a-InGaZnO4 (low density, 5.24 g/cc), O atom (bonded to 1 In, 1 Ga and 1 Zn; 2.76 Å from the defect) at an O vacancy holding two H (charge 0; as two H on metals; the missing O was bonded to 2 Ga and 1 Zn; nearest metals Ga at 1.7 Å, Ga at 1.9 Å, Zn at 3.4 Å, In at 3.9 Å and Ga at 4.1 Å) by r2SCAN (remark: such values missed their lab check; a learned potential made the glass) => ¹⁷O quadrupolar coupling constant C_Q 5.63 MHz, quadrupole asymmetry parameter η 0.44
amorphous In-Ga-Zn oxide (In:Ga:Zn = 1:2:1), O atom (bonded to 2 Ga and 1 Zn at 1.82 to 2.00 Å), defect-free, quenched sample 4 by LAK on r2SCAN geometries (remark: such values missed their lab check; a learned potential made the glass) => ¹⁷O quadrupolar coupling constant C_Q 4.78 MHz
amorphous phase of Si4O5N2, one NO molecule, lowest-energy site in one cell, centered 2.69 Å from the nearest atom of the pristine glass, shortest contact N–O 2.72 Å by rev-vdW-DF2 on r2SCAN+rVV10 geometries (remark: not checked against measurements; a learned potential made the glass; the search can miss sites where the gas takes an electron or reacts) => insertion energy (from the gas phase, negative when bound) -0.17 eV
the reaction CH2C* → CH2* + C* on Ru(10-11) by r2SCAN+rVV10//rev-vdW-DF2 (remark: not checked against measurements) => reaction energy at infinite separation of the adsorbed species -0.59 eV